Calculated properties

Calculations on substitutional Cu on the Pt site (4-fold site) in Ga4Pt3Y2Zn (C222) (on 1 of 9 sublattice sites) with HSE06 yield a substitution energy of 1.6 eV.